{"compound": "hydroxylated α-Al2O3(0001) surface with 15.3 bridging OH groups per nm²", "system": "surface O atom (bonded to H and Al, and to Nb of the adsorbate; donating an H bond to O; 0.8 Å above the adsorbate-free surface's top heavy atom) beside intact adsorbed NbCl5, coverage 0.73 per nm²", "method": "r2SCAN ΔSCF on r2SCAN+rVV10 geometries", "remark": "its lab check passed, but had no case like this; a bond of the surface opens", "O 1s binding energy (referenced to the vacuum level of the adsorbate-free surface, calibrated to one measured line) [eV]": 535.75, "EB(O 1s) − EB(substrate O 1s) [eV]": 1.51, "O 1s XPS shift due to initial-state effects, measured from the substrate's own peak [eV]": 2.00, "O 1s final-state shift vs. the substrate line [eV]": -0.49}
{"compound": "monoclinic ZrO2(-111) hydroxylated to 4.5 bridged OH groups/nm²", "system": "surface O atom (bonded to H and Zr; accepting an H bond from N; 0.4 Å above the adsorbate-free surface's top heavy atom) beside intact adsorbed (3-aminopropyl)triethoxysilane, coverage 0.75 per nm²", "method": "r2SCAN ΔSCF on r2SCAN+rVV10 geometries", "remark": "its lab check passed, but had no case like this; a bond of the surface opens", "O 1s binding energy (referenced to the vacuum level of the adsorbate-free surface, calibrated to one measured line) [eV]": 535.47, "EB(O 1s) − EB(substrate O 1s) [eV]": 0.81, "O 1s XPS shift due to initial-state effects, measured from the substrate's own peak [eV]": -0.16, "O 1s final-state shift vs. the substrate line [eV]": 0.97}
{"compound": "α-cristobalite SiO2(101) with 4.9 single silanols per nm²", "system": "O atom (in HIOSb; bonded to H and Sb; accepting an H bond from O, donating an H bond to O) of the adsorbed product of the step O-SbI2* + H2O → O-SbI(OH)* + HI (earlier: SbI3 binds at O-H and loses I as HI), coverage 0.61 per nm²", "method": "HSE06 ΔSCF on r2SCAN+rVV10 geometries", "remark": "its lab check passed, but had no case like this; the product may have lower forms; less sure, as electrons probably drifted into a level that the hole pulls down", "O 1s binding energy (referenced to the vacuum level of the adsorbate-free surface, calibrated to one measured line) [eV]": 537.68, "EB(O 1s) − EB(substrate O 1s) [eV]": -0.27}
{"compound": "monoclinic HfO2(010) between W(110) electrodes", "system": "added O atom (bonded to 5 W at 1.93 to 2.31 Å; 2.5 Å into the electrode from the electrode's outer plane) at interstitial O (2.5 Å into the electrode from the electrode's outer plane) in a stack", "method": "LAK ΔSCF on r2SCAN geometries", "remark": "atoms' shifts narrowly missed their lab check; one small model of the interface", "O 1s BE (vs. EF, calibrated to one measured line) [eV]": 532.01}
{"compound": "fluorinated bixbyite In2O3(111), with 3.4 bridging F per nm²", "system": "surface O atom (bonded to H and 3 In; 0.7 Å below the adsorbate-free surface's top heavy atom) beside reacted HCl (split into Cl (on In) and H (on O)), coverage 0.56 per nm²", "method": "r2SCAN ΔSCF on r2SCAN+rVV10 geometries", "remark": "its lab check passed, but had no case like this; other products may be lower", "O 1s binding energy (referenced to the vacuum level of the adsorbate-free surface, calibrated to one measured line) [eV]": 538.18, "EB(O 1s) − EB(substrate O 1s) [eV]": 2.79, "O 1s XPS shift due to initial-state effects, measured from the substrate's own peak [eV]": 1.80, "O 1s final-state shift vs. the substrate line [eV]": 0.99}
{"compound": "hydroxylated wurtzite ZnO(0001), with 5.6 bridging OH per nm²", "system": "surface O atom (bonded to Zn, and to Ti of the adsorbate; 0.6 Å above the adsorbate-free surface's top heavy atom) beside the adsorbed product of the step O-H* + Ti(OiPr)4 → O-Ti(OiPr)3* + iPrOH, coverage 0.92 per nm²", "method": "r2SCAN ΔSCF on r2SCAN+rVV10 geometries", "remark": "its lab check passed, but had no case like this; the slab has an unscreened polarization field; the slab's own field lowers the top's lines by roughly 0.2 eV against the substrate's; the product may have lower forms", "O 1s binding energy (referenced to the vacuum level of the adsorbate-free surface, calibrated to one measured line) [eV]": 532.65, "EB(O 1s) − EB(substrate O 1s) [eV]": -0.62, "O 1s XPS shift due to initial-state effects, measured from the substrate's own peak [eV]": -0.72}
{"compound": "(2×2) phase of fcc-site O on Ir(111) at 1/4 ML coverage", "system": "O atom (bonded to C and Ti) of intact adsorbed Ti(OMe)4, coverage 0.98 per nm²", "method": "RPBE ΔSCF on r2SCAN+rVV10 geometries", "remark": "its lab check passed, but had no case like this; a bond of the surface opens", "O 1s binding energy (referenced to the Fermi level, calibrated to one measured line) [eV]": 531.28}
{"compound": "(OH + H)/Si(100)-(2×1) (one pair per dimer, all OH on one side of the row)", "system": "O atom (bonded to 2 Si of the surface) of reacted SOCl2 (split into Cl2S (with no bond to the surface) and O (on Si)), coverage 0.85 per nm²", "method": "HSE06 ΔSCF on r2SCAN+rVV10 geometries", "remark": "its lab check passed, but had no case like this; the surface is metastable, as it has a lower form; other products may be lower", "O 1s binding energy (referenced to the vacuum level of the adsorbate-free surface, calibrated to one measured line) [eV]": 535.65}
{"compound": "amorphous InGaZnO4 with 6.9 OH per nm²", "system": "surface O atom (bonded to W of the adsorbate; accepting an H bond from O; 1.2 Å below the adsorbate-free surface's top heavy atom) beside the adsorbed product of the step O-H* + O-W(NtBu)2(NMe2)* → (O)2W(NtBu)2* + HNMe2 (earlier: W(NtBu)2(NMe2)2 binds at O-H and loses NMe2 as HNMe2), coverage 0.86 per nm²", "method": "HSE06 ΔSCF on r2SCAN+rVV10 geometries", "remark": "its lab check passed, but had no case like this; one small patch, and a learned potential made the glass; the surface is metastable, as it has a lower form; the product may have lower forms", "O 1s binding energy (referenced to the vacuum level of the adsorbate-free surface, calibrated to one measured line) [eV]": 534.76, "EB(O 1s) − EB(substrate O 1s) [eV]": 0.23}
{"compound": "clean m-HfO2(-111)", "system": "surface O atom (bonded to H and 2 Hf; 0.1 Å above the adsorbate-free surface's top heavy atom) beside reacted tBuOH (split into C4H9O (on Hf) and H (on O)), coverage 0.76 per nm²", "method": "r2SCAN ΔSCF on r2SCAN+rVV10 geometries", "remark": "its lab check passed, but had no case like this; other products may be lower", "O 1s binding energy (referenced to the vacuum level of the adsorbate-free surface, calibrated to one measured line) [eV]": 537.05, "EB(O 1s) − EB(substrate O 1s) [eV]": 1.57, "O 1s XPS shift due to initial-state effects, measured from the substrate's own peak [eV]": 0.46, "O 1s final-state shift vs. the substrate line [eV]": 1.11}
{"compound": "a-Ta2O5 (4.7 OH/nm²)", "system": "surface O atom (bonded to 2 Ta, and to Al of the adsorbate; 2.2 Å below the adsorbate-free surface's top heavy atom) beside the adsorbed product of the step O-H* + O-AlMe(OiPr)* → (O)2Al(OiPr)* + CH4 (earlier: AlMe2(OiPr) monomer binds at O-H and loses Me as CH4), coverage 0.79 per nm²", "method": "r2SCAN ΔSCF on r2SCAN+rVV10 geometries", "remark": "its lab check passed, but had no case like this; one small patch, and a learned potential made the glass; the surface is metastable, as it has a lower form; the product may have lower forms", "O 1s binding energy (referenced to the vacuum level of the adsorbate-free surface, calibrated to one measured line) [eV]": 535.57, "EB(O 1s) − EB(substrate O 1s) [eV]": 0.34, "O 1s XPS shift due to initial-state effects, measured from the substrate's own peak [eV]": -0.21, "O 1s final-state shift vs. the substrate line [eV]": 0.55}
{"compound": "bare, unpassivated (001) surface of the C54 polymorph of TiSi2", "system": "O atom (bonded to C and Si, and to Ti of the surface; one of 2 alike) of intact adsorbed Si(OEt)4, coverage 0.64 per nm²", "method": "r2SCAN ΔSCF on r2SCAN+rVV10 geometries", "remark": "its lab check passed, but had no case like this; the thin slab distorts; the surface is metastable, as it has a lower form", "O 1s binding energy (referenced to the Fermi level, calibrated to one measured line) [eV]": 531.74}
{"compound": "bare hexagonal La2O3(0001) surface", "system": "surface O atom (bonded to 2 La, and to C of the adsorbate; 1.2 Å above the adsorbate-free surface's top heavy atom) beside reacted hexafluorobutadiene (split into 3 × F (on La) and C4F3 (on La and O)), coverage 0.83 per nm²", "method": "HSE06 ΔSCF on r2SCAN+rVV10 geometries", "remark": "its lab check passed, but had no case like this; other products may be lower; a little less sure, as it converged slowly", "O 1s binding energy (referenced to the vacuum level of the adsorbate-free surface, calibrated to one measured line) [eV]": 536.71}
{"compound": "bare (101) surface of anatase TiO2", "system": "surface O atom (bonded to 3 Ti, and to Al of the adsorbate; 1.2 Å below the adsorbate-free surface's top heavy atom) beside the adsorbed product of the step AlMe2* → AlMe* + Me* (earlier: AlMe3 monomer dissociates at its bond to Me), coverage 0.86 per nm²", "method": "HSE06 ΔSCF on r2SCAN+rVV10 geometries", "remark": "its lab check passed, but had no case like this; the product may have lower forms", "O 1s binding energy (referenced to the vacuum level of the adsorbate-free surface, calibrated to one measured line) [eV]": 536.31, "EB(O 1s) − EB(substrate O 1s) [eV]": 0.67}
{"compound": "β-Ga2O3 (010) surface without adsorbates", "system": "surface O atom (bonded to Ga, and to Mo of the adsorbate; 1.0 Å above the adsorbate-free surface's top heavy atom) beside reacted MoF6 (split into F4Mo (on Ga and O) and 2 × F (on Ga)), coverage 0.73 per nm²", "method": "r2SCAN ΔSCF on r2SCAN+rVV10 geometries", "remark": "its lab check passed, but had no case like this; the surface is metastable, as it has a lower form; other products may be lower; less sure, as electrons probably drifted into a level that the hole pulls down", "O 1s binding energy (referenced to the vacuum level of the adsorbate-free surface, calibrated to one measured line) [eV]": 538.16, "EB(O 1s) − EB(substrate O 1s) [eV]": 1.81, "O 1s final-state shift vs. the substrate line [eV]": -0.77}
{"compound": "β-Si3N4 (0001) surface without adsorbates", "system": "O atom (bonded to C, and to Si of the surface) of intact adsorbed HCOOH, coverage 0.67 per nm²", "method": "PBEsol ΔSCF on r2SCAN+rVV10 geometries", "remark": "its lab check passed, but had no case like this; the surface is metastable, as it has a lower form; at best metastable, as a reacted form is lower", "O 1s binding energy (referenced to the vacuum level of the adsorbate-free surface, calibrated to one measured line) [eV]": 537.57}